r²SCAN gives a (221) slab of yttrium tetraboride (YB4) [P4/mbm, no. 127] a surface energy of 1.98 J/m². r²SCAN gives the Mn3CoSi(201) surface [P213, no. 198] a surface energy of 2.04 J/m². r2SCAN+rVV10 gives the Cs2HgSnTe4(110) surface [I-42m, no. 121] a surface energy of 0.27 J/m². r²SCAN gives the (111) surface of YCu2O4 [C2/c] a surface energy of 1.31 J/m². r²SCAN gives the La3Au3Bi4(321) surface [I-43d, no. 220] (remark: may be polar) a surface energy of 0.87 J/m². r2SCAN+rVV10 gives the Hg2Cd2ZnTe5(30-2) surface [C2, no. 5] a surface energy of 0.34 J/m². r2SCAN+rVV10 predicts that the CdIn2GeN4(110) surface [I-42m, no. 121] has a surface energy of 1.80 J/m². r2SCAN+rVV10 predicts that the (11-22) surface of NbP [P-6m2] has a surface energy of 2.61 J/m². r²SCAN gives the (10-12) surface of NaPd6As4 [P-6m2] a surface energy of 0.78 J/m². r2SCAN+rVV10 predicts that the (103) surface of CsLiZnTe2 [I-4m2] (remark: may be polar) has a surface energy of 0.35 J/m². r²SCAN gives the (13-3) surface of Zn3Te2Se [Cc] a surface energy of 0.34 J/m². r²SCAN gives the Ti3O4F(010) surface [C2/m, no. 12] a surface energy of 0.84 J/m². r²SCAN gives the (201) surface of CrO2 [Pnma] a surface energy of 0.97 J/m². r²SCAN predicts that the Ga7AlAs8(311) surface [F-43m, no. 216] has a surface energy of 0.91 J/m². r²SCAN gives the Tl4Nb4O13(101) surface [Pmma, no. 51] (remark: may be polar) a surface energy of 0.80 J/m². r2SCAN+rVV10 predicts that the (310) surface of Mg3CdSe4 [P-43m] (remark: perhaps lowered by a distortion) has a surface energy of 0.77 J/m². r²SCAN gives the Rb2MgSnTe4(100) surface [I-42m, no. 121] a surface energy of 0.20 J/m². r2SCAN+rVV10 gives the ZrCoP(112) surface [Pnma, no. 62] (no spin) a surface energy of 2.42 J/m². r²SCAN predicts that the AgCuHgSnS4(101) surface [I-4, no. 82] has a surface energy of 0.38 J/m². r2SCAN+rVV10 predicts that the (01-18) surface of Ca3YTe4 [R-3m] has a surface energy of 0.49 J/m². r²SCAN predicts that the V3GaC(010) surface [Cmcm, no. 63] has a surface energy of 2.37 J/m². r²SCAN gives the Nb6OsPt(211) surface [Pm-3, no. 200] a surface energy of 2.78 J/m². r2SCAN+rVV10 predicts that the (01-2) surface of LiSiF5 [P-1] has a surface energy of 0.31 J/m². r²SCAN gives the Ge2Te3(10-13) surface [P-31m, no. 162] a surface energy of 0.11 J/m².